DFT results

formula  case  theory  remark  result
non-crystalline Al₂O₃ carrying 7.2 fluorine atoms per nm² of surface  C atom (bonded to 3 H and Ga, and to Al of the surface) of intact adsorbed GaMe3, adsorption density 0.90 nm⁻²  r²SCAN+rVV10  one small patch, and a learned potential made the glass; the surface is metastable, as it has a lower form; at best metastable, as a reacted form is lower; a bond of the surface opens  shortest bond length C-H 1.09 Å; longest bond length C-H 1.10 Å; bond length C-Ga 2.20 Å; bond length C-Al (to the surface) 2.09 Å; height above the adsorbate-free surface's top heavy atom 0.6 Å
Mo(110) surface with a 1/2 ML (2×1) oxygen overlayer in threefold sites  C atom (bonded to 3 H and N; one of 8 alike) of intact adsorbed Sn(NMe2)4, adsorption density 0.89 nm⁻²  r²SCAN+rVV10  -  shortest bond length C-H 1.09 Å; longest bond length C-H 1.10 Å; bond length C-N 1.45 Å; height above the adsorbate-free surface's top heavy atom 4.5 Å
amorphous HfO₂ surface with OH at an areal density of 6.7 nm⁻²  C atom (bonded to 2 H, O and C) of intact adsorbed BuOH, adsorption density 0.84 nm⁻²  r²SCAN+rVV10  one small patch, and a learned potential made the glass  shortest bond length C-H 1.09 Å; longest bond length C-H 1.10 Å; bond length C-O 1.43 Å; bond length C-C 1.52 Å; height above the adsorbate-free surface's top heavy atom 0.0 Å
bare NiAl(110)  C atom (bonded to 3 H and Zn; one of 2 alike) of intact adsorbed ZnMe2, coverage 1.08 per nm²  r²SCAN+rVV10  at best metastable, as a reacted form is lower  shortest bond length C-H 1.09 Å; longest bond length C-H 1.10 Å; bond length C-Zn 1.98 Å; height above the adsorbate-free surface's top heavy atom 3.0 Å
bare Ge(100), with buckled dimers (p(2×2))  C atom (in C9H24HfN3; bonded to 3 H and N; one of 3 alike) of the adsorbed product of the step Hf(NEtMe)4 → Hf(NEtMe)3* + NEtMe*, coverage 0.78 per nm²  r²SCAN+rVV10  the product may have lower forms  shortest bond length C-H 1.09 Å; longest bond length C-H 1.10 Å; bond length C-N 1.48 Å; height above the adsorbate-free surface's top heavy atom 2.0 Å
hydroxylated α-cristobalite SiO₂(101) (single silanols, 4.9 OH/nm²)  C atom (in C9H23HfN3; bonded to 3 H and N; C-N 1.45 Å; one of 2 alike) of the adsorbed product of the step O-Hf(NEtMe)3* + H → O-Hf(NEtMe)2(NMeCHMe)* + H2 (earlier: Hf(NEtMe)4 binds at O-H and loses NEtMe as HNEtMe), adsorption density 0.61 nm⁻²  r²SCAN+rVV10  the product may have lower forms  shortest bond length C-H 1.09 Å; longest bond length C-H 1.10 Å; height above the adsorbate-free surface's top heavy atom 3.8 Å
pristine Cu(111)  C atom (bonded to 3 H and Si; one of 3 alike) of intact adsorbed SiMe3(OMe), adsorption density 1.14 nm⁻²  r²SCAN+rVV10  -  shortest bond length C-H 1.09 Å; longest bond length C-H 1.10 Å; bond length C-Si 1.86 Å; height above the adsorbate-free surface's top heavy atom 3.1 Å
bare Si(100), with buckled dimers (p(2×2))  C atom (bonded to 3 H and Si; one of 6 alike) of intact adsorbed SiMe3(NHSiMe3), coverage 0.85 per nm²  r²SCAN+rVV10  at best metastable, as a reacted form is lower  shortest bond length C-H 1.09 Å; longest bond length C-H 1.10 Å; bond length C-Si 1.85 Å; height above the adsorbate-free surface's top heavy atom 1.0 Å